DFT results

[r2SCAN] tetragonal SrPd3H (space group P4mm), element: H: average H binding energy = 0.53 eV/atom, (V_filled − V_empty)/V_empty for H insertion = 2.4 %, E_hull of the fully H-depleted phase (that phase excluded from the hull) = 169 meV per atom, unsigned volumetric swelling due to its hydrogen content = 2.4 %, average H binding energy = 0.53 eV